Calculated properties

AlAsCdSe [R3m, #160], As vacancy, at the allowed chemical potentials that minimize its formation energy by r2SCAN+rVV10 with HSE06 band edges (remark: further charges may be stable) → formation energy in the +3 charge state with the Fermi level at the valence band maximum 1.29 eV, formation energy in the +2 charge state with the Fermi level at the valence band maximum 1.96 eV, formation energy in the +1 charge state with the Fermi level at the valence band maximum 1.99 eV, formation energy in the 0 charge state with the Fermi level at the valence band maximum 3.12 eV, formation energy in the -1 charge state with the Fermi level at the valence band maximum 4.58 eV, formation energy in the -2 charge state with the Fermi level at the valence band maximum 6.33 eV
AsGa₄Sb₃ (110) [P4̄3m, #215], Ga₂SbAs termination above Ga₂Sb₂, from the bulk band edges by r2SCAN+rVV10 → E_vac − E_CBM 4.6 eV
CrAs (chromium arsenide) [P6₃/mmc, #194], (101̄1) face, half a plane of Cr termination above As by r2SCAN → Cr surface-atom displacement along the outward normal, referenced to the slab center -0.36 Å
MgHgCd2S4 [I-42m], self-trapped electron by r2SCAN+rVV10 (remark: no self-trapped carrier was found) → self-trapping energy 0.00 eV
argutite (germania), Ge vacancy by HSE06 → (+1/0) charge transition level above the VBM 0.89 eV, (+1/0) charge transition level below the CBM 2.87 eV, (0/−3) charge transition level above the VBM 1.93 eV, (0/−3) charge transition level below the CBM 1.82 eV, (−3/−4) charge transition level above the VBM 2.05 eV, (−3/−4) charge transition level below the CBM 1.70 eV
La₀.₅Y₀.₅PtAl [Pnma, #62], randomly substituted solid solution by r2SCAN → formation energy per atom -1.2 eV/atom
Ba₂S₃Zn (100) [Pnma, #62], Ba termination above S and S by r2SCAN+rVV10 → surface energy γ 0.8 J/m^2
Na(CH4ON2)Cl·H2O [C2], (20-1) surface, ending in H over O, H and H, from the bulk band edges by r2SCAN+rVV10 → E_vac − E_VBM 7.2 eV
CdN₈Na₄U₃ [R3̄m, #166], Na-on-Cd antisite by HSE06 → (0/−1) charge transition level above the VBM 0.04 eV, (0/−1) charge transition level below the CBM 2.23 eV
LaSbSrTe [R3m, #160], F atom occupying a Te lattice site by r2SCAN+rVV10 with HSE06 band edges → (+1/0) charge transition level above the VBM 0.90 eV, (+1/0) charge transition level below the CBM 0.01 eV
monoclinic zirconium dioxide [P2₁/c, #14], migration of the vanadium interstitial, q = +5 by HSE06 → migration energy along [1 0 1] 2.16 eV
LaO₂₄Y₁₅ (011) [C2, #5], 3 O termination above 6 O, from the bulk band edges by HSE06 → E_vac − E_CBM 1.2 eV
BaMg2(BO3)2 [P-1], (010) surface, ending in O over O and MgB by r2SCAN → lowest empty surface level below the bottom of the conduction band 0.11 eV, azimuthally averaged tensile surface stress 0.7 N/m
monoclinic vanadium(III) oxide (100), O termination above V by r2SCAN+U → azimuthally averaged tensile surface stress 1.8 N/m
high-temperature germanium(IV) sulfide by r2SCAN+rVV10 with HSE06 band edges (remark: only lower bounds) → p-type doping limit above the VBM 0.23 eV, n-type pinning energy below the conduction band minimum -0.07 eV
PtPb3Bi [P42/mnm], (210) surface, ending in Pb over 2 Pb, Bi, half a plane of Pb, Bi, Pt, Pt, half a plane of Pb and Bi by r2SCAN+rVV10 → electron work function 3.9 eV